DFT results

Compound; Case; Method; Remark; Result
gas-phase dissociation GeH3(NMe2) → GeH3 + NMe2; -; B2GP-PLYP-D3(BJ)//ωB97X-D3(BJ); not checked against measurements; ΔE_diss(0 K) 3.06 eV
alpha-alumina; fluorine-for-oxygen substitution adjacent to a vacancy on the oxygen sublattice (F_O–V_O), charge 0, spin 1/2, about C1 symmetry, nucleus: F with 3 Al at 1.77 to 2.07 Å, part of the defect, 2.53 Å from the atom with the most spin; r2SCAN on HSE06 geometries; -; Voronoi atomic spin population ρ 0.087 electrons
loss of one H atom from adsorbed CH₃CH₂CH₂CH₂ to the Ir(211) surface, leaving CH₃CH₂CHCH₂* and H*; -; optB88-vdW//rev-vdW-DF2; not checked against measurements; energy of reaction with all species adsorbed separately -0.76 eV
gas-phase reaction Sn(triaz)2 → Sn(triaz) + triaz; triaz: 1,3-diisopropyltriazenido; ωB97M(2)//PBE0-D3(BJ); not checked against measurements; reaction enthalpy for bond cleavage at 298 K 301.8 kJ/mol
α-cristobalite SiO2(101) with 4.9 single silanols per nm²; "etch step (*O)Si(OH)3 + H2O(g) → *OH + Si(OH)4(g) (H2O breaking the last Si-O back bond, with a neighbouring group of the surface as the proton's relay; once the site has reacted with 2 H2O), 1.63 nm² cell"; transition-state theory on HSE06-D3(BJ)//r2SCAN+rVV10 with a CCSD(T) cluster correction; r2SCAN+rVV10 missed its lab check on barriers; "log10(r/s⁻¹) for barrier crossing per vacant site from the gas at 1 Torr and 25 °C -18.3; log10(r/s⁻¹) for barrier crossing per vacant site from the gas at 1 Torr and 250 °C -10.2; log10(r/s⁻¹) for barrier crossing per vacant site from the gas at 1 Torr and 600 °C -5.7; log10 of the rate constant in s⁻¹ for reaction from the adsorbed state at 25 °C -17.1; log10 of the rate constant in s⁻¹ for reaction from the adsorbed state at 250 °C -4.7; log10 of the rate constant in s⁻¹ for reaction from the adsorbed state at 600 °C 1.9"
Lu-doped rocksalt Ga₀.₇₅Sc₀.₂₅N with 2.08% of the cation sites substituted; fully relaxed Ga₃₅Sc₁₂LuN₄₈ supercell, one special quasi-random structure; r2SCAN; not checked against measurements; a-axis lattice constant 4.312 Å
c-boron nitride; oxygen interstitial (Oᵢ), 1 × 10²⁰ cm⁻³ defects in the +1 charge state, 1 unpaired electron each, excluding scattering by free carriers; r2SCAN + T-matrix and Boltzmann transport; "this method missed its lab check on dopants that give free carriers; the defect's scattering is probably a little low; leaves out scattering by the defect's spin or reorientation"; κL (300 K, massless defect, IFC perturbation only) 505 W/mK
Y/Ta co-doped tetragonal HfO₂ (P42/nmc) with 12.5% Y and 12.5% Ta on the cation sites; fully relaxed Hf₂₄Y₄Ta₄O₆₄ supercell, one special quasi-random structure; r2SCAN; "the same calculation in r2SCAN+rVV10 missed its lab check; the tetragonal cell is distorted, and is tetragonal only on average; functionals disagree widely"; "mean static dielectric constant at fixed strain 66.6; smallest principal static relative permittivity, strain-clamped 23.3; middle eigenvalue of the static dielectric tensor at fixed strain 48.5; largest principal static εr at constant strain 128.0"
In-Ga-Zn oxide (amorphous, 3:1:2 metal atomic ratio); Ga atom (bonded to 4 O at 1.81 to 1.93 Å), pristine, quenched model 3; HSE06 on r2SCAN geometries; "such values missed their lab check; a learned potential made the glass; the sign means little, as η is near 1"; quadrupole interaction constant C_Q of the ⁷¹Ga nucleus -15.0 MHz
Pt(CH3C(O)CHC(CH2)O) adsorbed on Si-terminated PtSi(011) (axes b < a < c); -; rev-vdW-DF2; this method missed its lab check; ΔE_form (ref. Pt(s), CH₄(g), H₂O(g), H₂(g)) 4.09 eV
binding of the H₂PO₄⁻ anion to [Co(H₂O)₆]²⁺ yielding [Co(H₂PO₄)(H₂O)₅]⁺ + H₂O in water; ligand, in any protonation state: phosphate; PBE0-D3(BJ)/SMD//B3LYP-D4 with 12 explicit outer waters; "the same calculation in ωB97M-V/SMD missed its lab check; the method's mean absolute error on like measurements is 2.2 log units"; log10 of the complex formation constant at 25 °C 2.6
bare germanium (001) wafer surface, 2×1 reconstructed; "reaction C2H2(g) → C2H2* (addition to dangling bonds; one C atom bonds to each site) at the two atoms of one dimer (bare Ge and bare Ge), lateral cell area of 2.56 nm²"; RPBE//r2SCAN+rVV10; r2SCAN+rVV10 missed its lab check on barriers; "ΔE‡ (from the adsorbed state) 0.21 eV; transition state energy with respect to the isolated reactants 0.21 eV; reverse activation energy 1.44 eV"
In-Ga-Zn oxide (amorphous, 3:2:1 metal atomic ratio); "In atom (bonded to 5 O; 3.80 Å from the defect) at interstitial H (charge +1; as a hydroxyl; nearest metals Ga at 2.4 Å, Zn at 2.5 Å, Ga at 3.1 Å, In at 3.2 Å and Zn at 3.7 Å)"; HSE06 on r2SCAN geometries; "such values missed their lab check, which had only other elements; a learned potential made the glass"; ¹¹⁵In NQCC (C_Q) 245 MHz
*CHCHO + *O → *CHCO + *OH on Mo(111); -; r2SCAN+rVV10//rev-vdW-DF2; not checked against measurements; energy of reaction with all species adsorbed separately 0.03 eV
addition reaction MoO₂F₂ + H₂O → MoO(OH)₂F₂ in the gas phase; -; CCSD(T)//ωB97X-D3(BJ); not checked against measurements; reaction enthalpy ΔHr (298 K) 0.5 kJ/mol
AlMe2Cl adsorbed on hydroxylated MgO(111), with 13.1 bridging OH per nm²; molecularly adsorbed at 1.09 per nm²; r2SCAN+rVV10; -; "d_min(Al_ads-O_surf) 1.86 Å; shortest O-H···Cl hydrogen bond length, from surface H to acceptor Cl 2.38 Å; largest change in Al–Cl bond distance upon adsorption 0.118 Å; largest change in Al–C bond distance upon adsorption 0.041 Å"